Calculated properties

| compound | system | method | remark | result |
|---|---|---|---|---|
| β-Si3N4(0001) with 6.0 NH2 and 6.0 NH per nm² | In atom (in C2H6In; bonded to 2 C, and to 2 N of the surface) of the adsorbed product of the step N-H* + InMe3 → N-InMe2* + CH4, coverage 0.67 per nm² | r2SCAN+rVV10 | the product may have lower forms | minimum In–C bond length 2.19 angstrom; maximum In–C bond length 2.21 angstrom; length of the shortest bond from indium to surface nitrogen 2.17 angstrom; d<sub>max</sub>(In–N) to the surface 2.41 angstrom; z coordinate relative to the highest non-hydrogen atom of the slab without adsorbate 0.5 angstrom |
| Si(100)-(2×1), with one OH and one H on each dimer, and every OH on the same side of the row | In atom (bonded to 3 C, and to O of the surface) of intact adsorbed InMe3, coverage 0.85 per nm² | r2SCAN+rVV10 | - | minimum In–C bond length 2.17 angstrom; maximum In–C bond length 2.20 angstrom; In(adsorbate)-O(surface) bond distance 2.36 angstrom; z coordinate relative to the highest non-hydrogen atom of the slab without adsorbate 1.9 angstrom |
| hydroxyl-covered (0001) face of alpha-Al<sub>2</sub>O<sub>3</sub> bearing 15.3 bridged OH groups per square nanometre | In atom (bonded to 3 C, and to O of the surface) of intact adsorbed InMe3, coverage 0.73 per nm² | r2SCAN+rVV10 | - | minimum In–C bond length 2.19 angstrom; maximum In–C bond length 2.20 angstrom; In(adsorbate)-O(surface) bond distance 2.33 angstrom; z coordinate relative to the highest non-hydrogen atom of the slab without adsorbate 2.4 angstrom |
| clean (111) surface of copper | In atom (in C6H15InN; bonded to 2 C, and to 3 Cu of the surface) of reacted (3-dimethylaminopropyl)dimethylindium (split into C6H15InN (on Cu) and CH3 (on Cu)), coverage 1.14 per nm² | r2SCAN+rVV10 | other products may be lower | minimum In–C bond length 2.19 angstrom; maximum In–C bond length 2.23 angstrom; length of the shortest bond from indium to surface copper 2.55 angstrom; d<sub>max</sub>(In–Cu) to the surface 2.90 angstrom; z coordinate relative to the highest non-hydrogen atom of the slab without adsorbate 2.2 angstrom |